Task: estimate the DFT-PBEsol result for Si replacing C (Si_C) (site 1 of 2) in Hf4NbC2N3 (Cm, monoclinic) (1 in 6) (remark: doubtful: two programs disagree under PBEsol).
Answer: energy of substitution 3.9 eV

Q: What does DFT (r2SCAN) give for the (010) surface of RuCo2Ni2Al5 (Amm2) (4.0 Å film)?
A: The magnetic moment is 0.3 μB/atom.

Task: estimate the DFT (r2SCAN) result for P replacing O (P_O) in MoO2 (Fm-3m, cubic) (1 in 32) (remark: doubtful: the result may have an error that comes from the set-up or the analysis).
Answer: largest local spin magnetic moment μ_spin 1.381 Bohr magnetons

Task: estimate the DFT (r2SCAN) result for Pt replacing Ru (Pt_Ru) (site 4 of 4) in ordered Ta0.75Nb0.25Ru (P4/mmm, tetragonal) (12.5% Pt).
Answer: a-axis length 3.023 Å, length of lattice vector c 27.90 Å, average distance from the impurity site to the 13 nearest atoms 2.959 Å and atomic volume change ΔΩ/Ω0 0.668 %

Task: estimate the WC result for a (100)-oriented Au2AgIn2 surface (Pmmn, orthorhombic) (9.2 Å film) (remark: doubtful: it includes the strain energy of another functional's geometry).
Answer: surface energy γ 0.9 J/m^2

Q: What does hybrid DFT (HSE06) give for a (100)-oriented Hf2RuSi2 surface (P4/mbm, tetragonal) (15.6 Å film) (remark: doubtful: it includes the strain energy of another functional's geometry)?
A: The surface energy γ is 2.5 J/m^2.

Q: What does DFT-PBEsol give for Cs2CuMnI6 (I4/mmm, tetragonal)?
A: The elastic stiffness constant C44 is 6.85 GPa, the ω_max(Γ) of the simulation cell is 222.6 cm^-1, the largest local spin magnetic moment μ_spin is 3.918 Bohr magnetons, the Poisson's ratio (Hill) is 0.251, the speed of sound (longitudinal, polycrystalline) is 2.134 km s⁻¹ and the vt (polycrystal) is 1.231 km s⁻¹.

Q: What does hybrid DFT (HSE06) give for Sr4PSbICl (P2/m, monoclinic) (remark: doubtful: the cell and its end members may not have kept one structure)?
A: The ΔE_mix vs. P2/m Sr4PSbI2 and P2/m Sr4PSbCl2 is 29.54 meV per atom.

Q: What does EV93 give for a (110)-oriented La3CuO6 surface (P2/m, monoclinic) (9.5 Å film)?
A: The CBM depth below vacuum is 3.7 eV.

Task: estimate the DFT-PBEsol result for Hf replacing Ti (Hf_Ti) in Ti2FePd9 (P4/mmm, tetragonal) (1 in 8).
Answer: energy of substitution -0.8 eV

Q: What does BLYP give for a (10-10)-oriented MnHfSb2 surface (P-3m1, trigonal) (13.7 Å film)?
A: The electronic density of states near the Fermi level (within about 0.2 eV) is 0.642 states/eV per atom, the spin polarization around the Fermi energy is -0.80 % and the largest local spin magnetic moment μ_spin is 3.614 Bohr magnetons.

Q: What does OFR2 give for a neutral Fe vacancy defect (Vac_Fe) (site 1 of 3) in Fe7B3 (P63mc, hexagonal) (40-atom cell, Fe-rich) (remark: doubtful: it includes the strain energy of another functional's geometry)?
A: The formation energy E_f is 2.5 eV.